HISS gives V_O near the amorphous-Al2O3/ZnO(11-20) interface (0.5 Å into the a-Al2O3 from interface 1) (remark: one site in one model; one charge is only metastable; a lower structure may be missing; the same calculation in HSE06 missed its lab check) a transition level above valence band of ZnO (+2/0) of 4.14 eV.